Computed values

## CdCl2 [P-4m2, No. 115], two-dimensional crystal, 1-layer
PBE+D3(BJ) results
electron affinity: 4.29 eV

## VW2N3 [Amm2], (010) surface, 4.3 Å film
r2SCAN+SOC results
work function: 4.28 eV

## MgAl, (11-20) film, about 9 Å thick ({110} on the underlying cubic axes)
LDA results
work function: 3.74 eV

## MgHgCd2Te4 [I-4]
r2SCAN results
remark: doubtful: it includes the strain energy of another functional's geometry
energy of mixing from MgCdTe2 and HgCdTe2 in the I-42d structure: 3.438 meV/atom

## LiCuHf2Se5 [Cmcm, No. 63]
PBE+D3(BJ) results
volume: 21.2 Å³ per atom

## MnReSb8 [P1]
MACE-MPA-0 (machine-learned potential) results
remark: doubtful: the cell and its end members may not have kept one structure
energy of mixing from ReSb4 and MnSb4 in the P-1 structure: 7.124 meV/atom

## PbBrI [R3m]
LDA results
volume: 35.9 Å³ per atom

## NiAl3 [P21/m], (010) surface, 8.6 Å film
PW91 results
remark: doubtful: it includes the strain energy of another functional's geometry
surface energy: 1.06 J/m²